Formula, Symmetry, System, Method, Remark, Result, observed
Sc6Pd6CuAl16, Fm-3m, -, r²SCAN, the magnetic order is undecided, highest magnetic moment on any atom 0.25 μ_B; μ_0M_s 0.07 T; magnitude of the spin polarisation of the Fermi-level density of states 12 %; FM stabilisation energy against the most favourable competing order 2 meV per magnetic atom, -
NiPbBi2 (001) surface, Pnma, no spin, GGA-PBEsol, -, vacuum work function 3.87 eV, -
Ba4Mn3Ti(P2O7)4, P1, -, r2SCAN+U, -, density 4.16 g/cm^3; energy relative to competing phases 27 meV atom⁻¹, -
LiGdHg10Se4S8, P1, -, HSE, -, calculated direct gap E_g^dir 1.31 eV, -
Li5Zn2N3, R-3m, -, r2SCANh, -, V/N 9.9 Å³ per atom, -
Ba24N7HF24, Cm, -, r2SCANh, the magnetic order is undecided, magnetic moment per atom 0.04 μ_B/atom, -
Ca2TiO3, P63/mmc, -, r²SCAN, -, highest magnetic moment on any atom 0.46 μ_B; μ_0M_s 0.00 T; FM stabilisation energy against the most favourable competing order -5.8 meV per magnetic atom, -
Ti2CS2 (0001) surface, P-3m1, -, r²SCAN, -, vacuum work function 6.30 eV, -
BaLaAlTiO6, P42/mmc, -, r²SCAN, -, density 6.29 g/cm^3; energy relative to competing phases 30 meV atom⁻¹; E_coh 6.60 eV per atom, -
Na17CaMg18RhBi17, Cm, -, r2SCAN+rVV10, -, bulk modulus K 28 GPa, -
W2Mo3Si3, I4/m, -, r²SCAN, -, density 10.80 g/cm^3; energy relative to competing phases 19 meV atom⁻¹; E_coh 6.16 eV per atom; electronic DOS g(E_F) 0.46 per eV per atom, -
Mn2Sb, F-43m, -, r²SCAN, -, enthalpy of formation -0.14 eV per atom, Mn2Sb (P4/nmm): formation enthalpy -7.8 kcal/mol (298 K)
Na2AlF5, Cmcm, -, r²SCAN, -, calculated band-gap energy 7.34 eV, -
SbC2N2F5 (111) surface, Cmcm, -, r2SCAN+rVV10, -, ionization potential 10.11 eV, -
AgBi2Te4, R-3m, -, r2SCAN+rVV10, -, bulk modulus K 38 GPa, -
Mn3CoSi6, P-4c2, -, r²SCAN, -, magnetic moment per atom 0.20 μ_B/atom, -
wurtzite ZnO, -, -, r2SCAN+rVV10, -, magnetic moment per atom 0.00 μ_B/atom, "ZnO (P63mc): saturation moment per atom 0.0045 μB (298 K, defect-induced magnetism, 480 nm thick film, maximum versus thickness; bulk is diamagnetic, SQUID magnetometry)"
AuBeAl, F-43m, -, r²SCAN, -, density 8.02 g/cm^3; E_coh 3.77 eV per atom; electronic DOS g(E_F) 0.34 per eV per atom, -
K2La5In2Te6, P-3m1, -, r2SCAN+rVV10, -, bulk modulus K 39 GPa, -
Be2GaPN4, I-4, -, HSE, -, V/N 8.5 Å³ per atom, -
Cs2Ba4CuZn4Ge4Si25 (011) surface, P1, -, r²SCAN, -, surface energy 0.84 J m-2, -
příbramite (CuSbSe2), Pnma, -, r2SCAN+D4, -, V/N 23.5 Å³ per atom, -
ZrTa2SnC2, R-3m, -, r²SCAN, -, density 10.78 g/cm^3; energy relative to competing phases 56 meV atom⁻¹; E_coh 7.34 eV per atom; electronic DOS g(E_F) 0.44 per eV per atom, -
Hf6N (611) surface, Pmma, -, r²SCAN, -, surface energy 2.23 J m-2, -
CaNbGa4S, P4/nmm, -, r²SCAN, -, magnetic moment per atom 0.00 μ_B/atom, -
Bi2O3, P4/nmm, orbitals: Bi O, r2SCAN+D4, -, exfoliation energy (E_exf) 23.9 meV/Å^2; relative Bi-s weight at the valence band edge of the isolated layer 20 %; monolayer VBM Bi(p) fraction 2 %; relative O-s weight at the valence band edge of the isolated layer 0.00 %; monolayer VBM O(p) fraction 76 %; monolayer CBM Bi(s) fraction 4 %, -
Na2Li8Cu19, P-3m1, -, r2SCAN+rVV10, -, enthalpy of formation 0.05 eV per atom, -
YbPtZnGa (001) surface, Pnma, -, r²SCAN, "on (001), nearest to Ga and Zn", "adsorption energy ΔE_ads of H2 dissociated into neighboring fragments, calculated with r2SCAN -0.68 eV", -
Pd2Cd3, Immm, -, r2SCAN+rVV10, -, magnetic moment per atom 0.00 μ_B/atom, -
Ni3Al4O9, C2/m, -, r²SCAN, -, bulk modulus K 208 GPa, -
Al2Si34C35O, Pm, -, HSE, -, calculated band-gap energy 2.00 eV, -
CuMg8Hg6MoTe16, Cm, -, r2SCAN+rVV10, the magnetic order is undecided, highest magnetic moment on any atom 2.16 μ_B; μ_0M_s 0.03 T; magnitude of the spin polarisation of the Fermi-level density of states 100 %; FM stabilisation energy against the most favourable competing order 2 meV per magnetic atom, -